{"formula": "ordered Sn0.5Ge0.1875Si0.3125", "sg": "Pm", "xc": "PBEsol", "ΔEf [eV/atom]": 0.12}
{"formula": "ordered AlP0.625As0.375", "sg": "Amm2", "xc": "r2SCAN", "ΔEf [eV/atom]": -0.70}